Simulation summary

crystal & case & method & remark & (+1/0) charge transition level above the VBM of Si$_{0.5}$Ge$_{0.5}$ [eV] & (0/-1) charge transition level above the VBM of Si$_{0.5}$Ge$_{0.5}$ [eV] \\
\hline
(V_O + H) complex near the SiO$_2$/Si$_{0.5}$Ge$_{0.5}$(001) interface with Si$_{0.5}$Ge$_{0.5}$ coherently strained to Si & d$_{int}$ = 0.3 Å (in Si$_{0.5}$Ge$_{0.5}$, from interface #1) & HSE06 & one site in one model; this method missed its lab check & 0.34 & 0.39 \\